compound; symmetry; theory; result
La5Ru3Al2; I213, no. 199; r²SCAN; "plasma frequency 2.1 eV; square root of the mean-square Fermi velocity 0.26 ×10⁶ m/s; Fermi-level density of states g(EF) summed over spin 0.61 per eV per atom; electron-phonon coupling strength 0.66; transport electron-phonon coupling constant 0.67; energy below which phonons contribute 50% of the transport coupling constant λtr 8.8 meV"
TaSiAs; P4/nmm, no. 129; r²SCAN; "ħω_p,a 2.6 eV; ħω_p,c 3.1 eV"
NaZn13-type LaCo13; -; GGA-PBEsol; "majority-spin plasma energy 2.7 eV; majority-spin density of states at the Fermi level 0.19 per eV per atom; majority-spin electron–phonon coupling constant λ 0.11; spin-resolved λtr for the majority channel 0.12; plasma frequency of the minority-spin carriers 1.5 eV; Fermi-level DOS of minority-spin electrons 1.10 per eV per atom"
Ta3Ga2; P4/mbm; PBEsol + SOC; "ħω_p,a 2.9 eV; ħω_p,c 4.7 eV"
LiCu2P2; I4/mmm, no. 139; r²SCAN; "plasma frequency 4.9 eV; square root of the mean-square Fermi velocity 0.84 ×10⁶ m/s; ħω_ln 19 meV; λ-weighted rms phonon frequency √⟨ω²⟩ 26 meV; product λ⟨ω²⟩ of electron-phonon coupling strength and mean-square phonon energy 150 meV²; energy below which phonons contribute 50% of the EPC constant λ 18 meV"
Pd3Ga7; Im-3m, no. 229; r²SCAN; "plasma frequency 5.2 eV; square root of the mean-square Fermi velocity 0.94 ×10⁶ m/s; Fermi-level density of states g(EF) summed over spin 0.20 per eV per atom; electron-phonon coupling strength 0.39; transport electron-phonon coupling constant 0.39; energy below which phonons contribute 50% of the transport coupling constant λtr 10 meV"
breithauptite (NiSb); P63/mmc; PBEsol + SOC; "ħω_p,a 6.4 eV; ħω_p,c 5.9 eV"
NbVP; Pnma, no. 62; r²SCAN; "ħω_p,a 4.7 eV; plasma energy ħω_p in the b direction 4.0 eV; ħω_p,c 3.9 eV"
Pd6Sn2As; P-62m, no. 189; r²SCAN; "plasma frequency 4.3 eV; square root of the mean-square Fermi velocity 0.77 ×10⁶ m/s; ħω_ln 8.7 meV; λ-weighted rms phonon frequency √⟨ω²⟩ 12 meV; product λ⟨ω²⟩ of electron-phonon coupling strength and mean-square phonon energy 33 meV²; energy below which phonons contribute 50% of the EPC constant λ 9.0 meV"
eta2-CuAl; -; r²SCAN; "plasma frequency 6.8 eV; square root of the mean-square Fermi velocity 1.12 ×10⁶ m/s; ħω_ln 23 meV; λ-weighted rms phonon frequency √⟨ω²⟩ 27 meV; product λ⟨ω²⟩ of electron-phonon coupling strength and mean-square phonon energy 150 meV²; energy below which phonons contribute 50% of the EPC constant λ 23 meV"
CaNiRuB2; I-4m2, no. 119; r²SCAN; "ħω_p,a 2.4 eV; ħω_p,c 0.65 eV"
Ta4Nb4Ru; I4/mmm, no. 139; r²SCAN; "ħω_p,a 4.8 eV; ħω_p,c 7.1 eV"
Y2Pt2In; P4/mbm, no. 127; r²SCAN; "ħω_p,a 4.2 eV; ħω_p,c 4.6 eV"
Ho2NiAs2; P63/mmc, no. 194; r²SCAN; "plasma frequency 2.1 eV; square root of the mean-square Fermi velocity 0.41 ×10⁶ m/s; Fermi-level density of states g(EF) summed over spin 0.20 per eV per atom; electron-phonon coupling strength 0.24; transport electron-phonon coupling constant 0.24; energy below which phonons contribute 50% of the transport coupling constant λtr 11 meV"
LaAuSb2; P4/nmm, no. 129; r²SCAN; "plasma frequency 4.5 eV; square root of the mean-square Fermi velocity 0.97 ×10⁶ m/s; ħω_ln 9.3 meV; λ-weighted rms phonon frequency √⟨ω²⟩ 11 meV; product λ⟨ω²⟩ of electron-phonon coupling strength and mean-square phonon energy 47 meV²; energy below which phonons contribute 50% of the EPC constant λ 9.4 meV"
NbW5; Cmmm, no. 65; PBEsol + SOC; "plasma frequency 6.7 eV; square root of the mean-square Fermi velocity 0.83 ×10⁶ m/s; Fermi-level density of states g(EF) summed over spin 0.39 per eV per atom; electron-phonon coupling strength 0.21; transport electron-phonon coupling constant 0.20; energy below which phonons contribute 50% of the transport coupling constant λtr 21 meV"